First-principles data

With r2SCAN, we obtain for ScVCl₆ (P-31c, #163) (remark: the magnetic order is undecided) a largest atomic moment of 1.73 μB, a magnetisation of 0.00 T and a lead of parallel spins over the best other order of 0.0 meV per magnetic atom.
Calculations on C-type FeP₃O₉(010) surface with r2SCAN+U yield an ionization potential of 7.8 eV.
With phonons alone in r2SCAN, at 300 K, we obtain for Hf4ZrN5 (R-3m) a mean free path of electrons at 300 K in r2SCAN of 4.3 nm.
Calculations on Hf₄MoIr₃ (I4/mmm, #139) with Ziman's formula (on r2SCAN's electron-phonon coupling, with PBEsol's spin-orbit correction) yield a rise of the phonon-limited resistivity with temperature at 300 K in r2SCAN, with any correction for spin-orbit coupling of 0.348 % per K.
With r2SCAN, we obtain for SrCaZn (P4/nmm) a resistivity at 300 K of a square wire 8 nm wide in r2SCAN, with any correction for spin-orbit coupling of 32.9 μΩ cm, a Drude lifetime of the electrons at 300 K in r2SCAN, with any correction for spin-orbit coupling of 12.2 fs, a phonon-limited resistivity at 77 K by Ziman's formula in r2SCAN, with any correction for spin-orbit coupling of 5.29 μΩ cm, a plasma energy in r2SCAN, with any correction for spin-orbit coupling of 3.96 eV, a rise of the phonon-limited resistivity with temperature at 300 K in r2SCAN, with any correction for spin-orbit coupling of 0.345 % per K and a ratio of the highest to the lowest resistivity by direction of 1.06.
With r2SCAN+U, we obtain for CuRu₂V₃O₁₂ (P-1, #2) a volume of 13 Å³ per atom.
Calculations on HgZn2Se3 (Cc) with r2SCAN yield an electronic permittivity by r2SCAN of 7.87.
Calculations on GaSbO₄ (Cmmm, #65) with r2SCAN+U yield a share of the heat-carrying phonons' scattering that is by four-phonon collisions at 300 K by the Boltzmann equation in r2SCAN+U of 4.3 %.
Calculations on Cu₂InAlTe₄ (I-4, #82) with HSE06+D3 yield a calculated band gap of 1.8 eV.
With r2SCAN, we obtain for PdPtB(100) surface (Fdd2, #43) a work function of 5.0 eV.
With r2SCAN, we obtain for Ho3Co2Al5 (P4/mbm) (remark: 4f moments left out) a net moment of 0.0 μB per atom.
With HSE06, we obtain for Mg₃Ga₂S₆ (R3, #146) a calculated least direct gap of 3.19 eV, a density of 2.63 g/cm³ and an energy above competing phases of 44 meV/atom.